Formula, Case, Method, Remark, E_des(etch product) [eV]
α-AlF3(11-20), "reaction AlI* + 2 F* → Al vacancy + AlF2I(g) at a top Al atom (originally bonded to 5 F), 1.39 nm² cell", HSE06-D3(BJ)//r2SCAN+rVV10, not checked against measurements, 3.94
"fluorinated m-ZrO2(-111), F areal density 18.0 × 10¹⁴ cm⁻²", "reaction ZrI2* + 2 F* → Zr vacancy + ZrF2I2(g) at a top Zr atom (originally bonded to 6 F; already out on the surface, 6.4 Å from its lattice site), rebuilt surface, 1.33 nm² simulation cell", RPBE//r2SCAN+rVV10, "not checked against measurements; a state may be metastable; the surface has many rebuilt forms, and lower ones may exist; the surface is metastable, as it has a lower form", 0.63